DFT results

Task: estimate the r2SCAN+U result for Cu2ZrO4 (I41/a).
Answer: formation energy -2.1 eV/atom

Task: estimate the HSE06 result for NiAs-type BaO (P63/mmc).
Answer: formation energy -2.5 eV/atom
As measured, BaO (cubic, Fm-3m) has a formation enthalpy of -548.1 kJ/mol (298 K).

Q: What does r2SCAN+rVV10 give for MgSnF6 (magnesium hexafluorostannate) (P-31c)?
A: The formation energy is -3.2 eV/atom.

Q: What does r²SCAN give for Zr3Si2As4 (Pmmn)?
A: The formation energy is -0.9 eV/atom.

Task: estimate the r²SCAN result for Ba7Ca16BeBr48 (P31m).
Answer: formation energy -2.3 eV/atom

Task: estimate the r²SCAN result for CoCu6Ga8 (Pm-3m).
Answer: formation energy 0.0 eV/atom

Task: estimate the r2SCAN+rVV10 result for Sc2Se3 (scandium(III) selenide) (R-3c).
Answer: formation energy -1.9 eV/atom

Task: estimate the r²SCAN result for Fe2Pt (P2/m).
Answer: formation energy -0.2 eV/atom

Q: What does r²SCAN give for CuNbO3 (R3c)?
A: The formation energy is -2.1 eV/atom.

Q: What does PBEsol give for YNiIn2 (I4mm)?
A: The formation energy is -0.5 eV/atom.

Q: What does r²SCAN give for Sr2SnO4 (strontium orthostannate) (P42/ncm)?
A: The formation energy is -2.6 eV/atom.

Task: estimate the r²SCAN result for Fe3B2 (P4/mbm).
Answer: formation energy -0.3 eV/atom

Q: What does HSE06 give for rhombohedral lead scandium niobate (R3)?
A: The formation energy is -2.3 eV/atom.

Task: estimate the r²SCAN result for Ta3AuC2 (P-3m1).
Answer: formation energy -0.6 eV/atom

Task: estimate the r²SCAN result for Hf3N4 (hafnium(IV) nitride) (R-3m).
Answer: formation energy -1.8 eV/atom

Q: What does r2SCAN+rVV10 give for NaTlIn2Se4 (R-3m)?
A: The formation energy is -0.8 eV/atom.

Task: estimate the r²SCAN result for Pb2BeSi2O7 (P-421m).
Answer: formation energy -2.4 eV/atom

Q: What does r²SCAN give for V17S32 (P-3m1)?
A: The formation energy is -1.1 eV/atom.

Task: estimate the r2SCAN+rVV10 result for Cs2KGaSb2 (Ibam).
Answer: formation energy -0.6 eV/atom

Q: What does r²SCAN give for K2TlIn9Ga6O24 (C2/m)?
A: The formation energy is -1.9 eV/atom.

Q: What does r²SCAN give for VRh4Zn5 (Cmmm)?
A: The formation energy is -0.4 eV/atom.

Task: estimate the HSE06 result for Cu2CdTiO4 (P2/c).
Answer: formation energy -1.6 eV/atom

Task: estimate the r²SCAN result for Cr5Si2B6 (Amm2).
Answer: formation energy -0.3 eV/atom

Q: What does r²SCAN give for Ca9Pd6H2 (R-3)?
A: The formation energy is -0.6 eV/atom.